[the study of a molecule's splitting in DFT (r2SCAN, on a path from the gas that only a learned potential relaxed)] spinel Cu2GeO4, (112) surface plane (remark: on (112)): H2O dissociation barrier starting from the gas-phase molecule at the r2SCAN level = 0.00 eV
[the study of a molecule's splitting in DFT (r2SCAN, on a path from the gas that only a learned potential relaxed)] LaTiN2 [P4/nmm, tetragonal], (001) surface plane (remark: on (001)): H2O dissociation barrier starting from the gas-phase molecule at the r2SCAN level = 0.00 eV
[r2SCAN meta-GGA] HfZr4N4 [I4/m, tetragonal], (001) surface plane (remark: on (001), with the saddle 0.54 eV below the gas): H2O dissociation barrier starting from the gas-phase molecule at the r2SCAN level = 0.00 eV
[r2SCAN meta-GGA] TaNb8 [I4/mmm], (110) surface (remark: on (110), with the saddle 0.51 eV below the gas): H2O dissociation barrier starting from the gas-phase molecule at the r2SCAN level = 0.00 eV
[the study of a molecule's splitting in DFT (r2SCAN, on a path from the gas that only a learned potential relaxed)] In3VO7 [Cmcm], (110) surface (remark: on (110)): H2O dissociation barrier starting from the gas-phase molecule at the r2SCAN level = 0.00 eV
[r2SCAN meta-GGA] LuGa2 [Cmmm, orthorhombic], (010) surface plane (remark: on (010), with the saddle 0.25 eV below the gas): H2O dissociation barrier starting from the gas-phase molecule at the r2SCAN level = 0.00 eV
[r2SCAN meta-GGA] ZrNi3Si2 [C2/m], (11-3) surface (remark: on (11−3), with the saddle 0.61 eV below the gas): H2O dissociation barrier starting from the gas-phase molecule at the r2SCAN level = 0.00 eV
[r2SCAN meta-GGA] A15 Ti3Ir, (111) surface plane (remark: on (111), with the saddle 0.90 eV below the gas): H2O dissociation barrier starting from the gas-phase molecule at the r2SCAN level = 0.00 eV
[r2SCAN meta-GGA] TbFe6Ga6 [Immm], (010) surface (remark: on the TbGa4 side of (010), with the saddle 0.19 eV below the gas): H2O dissociation barrier starting from the gas-phase molecule at the r2SCAN level = 0.00 eV
[r2SCAN meta-GGA] Cr2VTe4 [C2/m, monoclinic], (20-1) surface plane (remark: on (20−1), O next to Cr, H to Te): H2O dissociation barrier starting from the gas-phase molecule at the r2SCAN level = 0.96 eV, E_a(H2O* dissociation, r2SCAN) = 1.61 eV, r2SCAN saddle-point energy for H2O dissociation = 0.96 eV, r2SCAN energy of H2O fragments coadsorbed on neighboring sites = 0.62 eV
[r2SCAN meta-GGA] Cu2ZrSn [P63/mmc, hexagonal], (11-20) surface plane (remark: on (11−20), with the saddle 0.57 eV below the gas): H2O dissociation barrier starting from the gas-phase molecule at the r2SCAN level = 0.00 eV
[r2SCAN meta-GGA] CaCu2Si [Pnma, orthorhombic], (110) surface plane (remark: on (110), with the saddle 0.47 eV below the gas): H2O dissociation barrier starting from the gas-phase molecule at the r2SCAN level = 0.00 eV